{"compound": "Cs2RbYF6", "space_group": "Fm-3m", "method": "DD-r2SCANH with spin-orbit coupling", "energy by which the lowest direct gap exceeds the band gap with the DD-r2SCANH functional [eV]": 0.02}
{"compound": "CaPtIn2", "space_group": "Cmcm", "method": "r²SCAN", "formation energy [eV atom⁻¹]": -0.82}
{"compound": "Pt2PdSi", "space_group": "Pnma", "system": "(011) surface", "method": "r²SCAN", "remark": "on (011), O next to Si, H to Pd and Pt", "E_ads(dissociated H2O, adjacent fragments, r2SCAN) [eV]": -1.00}
{"compound": "GdPtAl2", "space_group": "Cmcm, #63", "method": "r²SCAN", "density ρ [g cm⁻³]": 8.69, "signed distance to the hull of all other phases (positive above) [meV/atom]": -15, "cohesive energy per atom [eV atom⁻¹]": 5.25, "D(EF) [per eV per atom]": 0.40}
{"compound": "MoTc2B", "space_group": "Cmcm, #63", "method": "the RPA on formation and cohesion (on r2SCAN's orbitals)", "RPA formation energy [eV atom⁻¹]": -0.30, "RPA cohesive energy [eV atom⁻¹]": 6.75}
{"compound": "In3SbTe3", "space_group": "Cm", "system": "(201) surface", "method": "r2SCAN+rVV10", "surface energy γ [J m⁻²]": 0.42}
{"compound": "LaZnC", "space_group": "C2/m, #12", "method": "r²SCAN", "density ρ [g cm⁻³]": 5.88, "signed distance to the hull of all other phases (positive above) [meV/atom]": 26, "cohesive energy per atom [eV atom⁻¹]": 4.67, "D(EF) [per eV per atom]": 0.76}
{"compound": "PbGe2I6", "space_group": "R-3m, #166", "method": "r2SCAN+rVV10", "density ρ [g cm⁻³]": 5.47, "signed distance to the hull of all other phases (positive above) [meV/atom]": 12, "cohesive energy per atom [eV atom⁻¹]": 2.65}